## adsorbate-free W (110) facet, surface W atom (bonded to 10 W, and to 2 O and Ru of the adsorbate; 0.1 Å above the adsorbate-free surface's top heavy atom) beside reacted RuO4 (split into Ru (on W) and 4 × O (on W)), coverage 0.88 per nm²
r2SCAN on r2SCAN+rVV10 geometries results
remark: other products may be lower
Bader charge of W (ground state): 0.86 e
Bader charge of W (with the core hole, counting its charge): 0.30 e